[transition-state theory with Eckart tunneling on ωB97M-V//ωB97X-D3(BJ)] gas-phase ligand exchange Sc(Me-amd)Cp2 + Si2H6 → ScHCp2 + CH3NC(CH3)N(CH3)SiH2SiH3, Me-amd: N,N'-dimethylacetamidinate (remark: not checked against measurements): high-pressure-limit log₁₀(reaction efficiency per collision) at 100 °C = -19.0, high-pressure-limit log₁₀(reaction efficiency per collision) at 200 °C = -15.0, high-pressure-limit log₁₀(reaction efficiency per collision) at 300 °C = -13.3, high-pressure-limit log₁₀(reaction efficiency per collision) at 400 °C = -12.3
[transition-state theory with Eckart tunneling on ωB97M-V//ωB97X-D3(BJ)] protonolysis reaction B(CH3)3(g) + PH3(g) → CH3B(CH3)PH2(g) + CH4(g) (remark: this method missed its lab check on rates): high-pressure-limit log₁₀(reaction efficiency per collision) at 100 °C = -22.1, high-pressure-limit log₁₀(reaction efficiency per collision) at 200 °C = -18.4, high-pressure-limit log₁₀(reaction efficiency per collision) at 300 °C = -16.0, high-pressure-limit log₁₀(reaction efficiency per collision) at 400 °C = -14.3